First-principles data

WC-type molybdenum phosphide, ε_[11-20] = +2.4%, uniaxial by DFT (PBE) -> density of states within about 0.2 eV of the Fermi level 0.433 states/eV per atom, mean Fermi velocity 5.705 10⁵ m/s, energy relative to the unstrained cell 6.733 meV/atom, uniaxial stress, positive in tension 6.124 GPa